chalcopyrite silver aluminum diselenide (No. 122) | GGA-PBEsol | elastic stiffness c13: 54.07 GPa | elastic stiffness c33: 73.04 GPa | elastic stiffness c44: 23.04 GPa | ν (Hill average): 0.366 | polycrystalline longitudinal elastic wave velocity v_l: 4.139 km s⁻¹ | transverse sound velocity v_t of the polycrystalline aggregate: 1.903 km s⁻¹